We ran r²SCAN-D4//ωB97X-D3(BJ) on the reaction (CF3)2CHOH(g) + e⁻ → CF3CHOH⁺(g) + CF3(g) + 2e⁻ (parent molecule: hexafluoroisopropanol) and found that its thermochemical threshold energy at 0 K is 11.79 eV.